First-principles data

* chalcopyrite CuBSe2 [I-42d, #122], +1.5% axial strain in the [110] direction: HSE06 calculated direct band gap 2.356 eV
* trigonal Cd3Sn3S4Se2 [P3m1, #156]: HSE06 calculated band gap 0.0 eV
* hexagonal scandium titanium boride (ScTi2B6) [P6/mmm, #191]: HSE06 (remark: doubtful: it includes the strain energy of another functional's geometry) ΔHf -1.1 eV atom⁻¹
* orthorhombic titanium nickel silicide (Ti2Ni2Si) [Immm, #71]: LDA D(E) averaged from about 0.2 eV below to about 0.2 eV above EF 1.013 states/eV per atom
* NaCuC2 [P4/mmm], +1% uniaxial strain along [100], other dimensions held: GGA-PBEsol lowest Γ-point phonon frequency excluding acoustic modes (imaginary reported as negative) 92.89 cm-1
* HfNiGe2 [P4/nmm]: PET-OMat-S (machine-learned potential) (remark: without LO-TO splitting) ω_max(Γ) 255 cm-1
* YbPdAg4 [F-43m]: r²SCAN calculated band gap 0.0 eV
* hexagonal hafnium gallium nitride (Hf2GaN) [P6_3/mmc, #194], +1.5% axial strain in the [1-100] direction: GGA-PBEsol volume 15 Å3/atom
* monoclinic calcium tungsten oxide (CaWO4) [P2/c, #13], (100) in-plane biaxial strain of +0.8%: TASK calculated direct band gap 4.427 eV
* cubic chromium germanide (Cr7Ge) [Pm-3, #200]: GGA-PBEsol (remark: without LO-TO splitting) ω_max(Γ) 325 cm-1
* tetragonal Mg-Sc-Os compound Mg3Sc2Os [P4/mmm, #123]: AM05 D(E) averaged from about 0.2 eV below to about 0.2 eV above EF 0.417 states/eV per atom
* HfNb4 [R-3m], on the lattice of TiNb4: LDA D(E) averaged from about 0.2 eV below to about 0.2 eV above EF 1.359 states/eV per atom